DFT results

According to r2SCAN, BaRh2Sn2 (space group P2_1/c) has a number of electrons in occupied 5p states per Ba atom of 6.0, an occupied Ba 5p band center relative to the Fermi level of -13.82 eV, a number of electrons in occupied 4d states per Rh atom of 8.6, an occupied Rh 4d band center relative to the Fermi level of -2.29 eV, a number of electrons in occupied 5s states per Sn atom of 1.5 and an occupied Sn 5s band center relative to the Fermi level of -7.67 eV.
According to r2SCAN, Th2Ga (space group I4/mcm) has a number of electrons in occupied 6d states per Th atom of 2.9, an occupied Th 6d band center relative to the Fermi level of -1.35 eV, a number of electrons in occupied 5f states per Th atom of 0.4, an occupied Th 5f band center relative to the Fermi level of -0.90 eV, a number of electrons in occupied 4s states per Ga atom of 1.1 and an occupied Ga 4s band center relative to the Fermi level of -6.05 eV.
At the r2SCAN level, ZrIr4Ga3 (space group P4/mmm) shows a number of electrons in occupied 4p states per Ga atom of 2.2 and an occupied Ga 4p band center relative to the Fermi level of -4.83 eV.
According to r²SCAN+U+rVV10, C4H8CrO5 (space group C2/c) has a number of electrons in occupied 3d states per Cr atom of 4.4, a Cr 3d-band center vs. VBM (occupied states) of -1.29 eV, a number of electrons in occupied 1s states per H atom of 0.6, a H 1s-band center vs. VBM (occupied states) of -6.51 eV, a number of electrons in occupied 2p states per C atom of 2.5 and a C 2p-band center vs. VBM (occupied states) of -6.42 eV.